Computed values

DFT (PBEsol) run on SrCdZn₂In (Imm2) finished: ΔE_f = -0.24 eV per atom